Calculated properties

Calculations on Nb3VC2N2 (Pmm2, No. 25) with r2SCAN+SOC yield a density of states within about 0.2 eV of the Fermi level of 0.454 states/eV per atom. Calculations on YNiGe (P4/nmm, No. 129) with LDA (remark: doubtful: it includes the strain energy of another functional's geometry) yield a formation energy of -0.81 eV per atom.